Computed values

crystal & space group & method & maximum local magnetic moment [Bohr magnetons] & saturation magnetic polarisation Js [T] & unsigned degree of spin polarisation at EF [%] & lowest energy among non-FM spin configurations, referenced to FM [meV per magnetic atom] \\
\hline
Ni2Pd3Cu2Au & P4mm, tetragonal & DFT-r2SCAN & 1.04 & 0.26 & 48 & 14 \\